Calculated properties

* Sr2ZrRuO6 (space group P4/mbm): LDA atomic volume 12.4 Å3/atom
* ordered Ge₀.₁₂₅Si₀.₈₇₅C (space group P3m1), +2% uniaxial deformation along [0001]: PET-OMAD-S+D3(BJ) (machine-learned potential) atomic volume 10.5 Å3/atom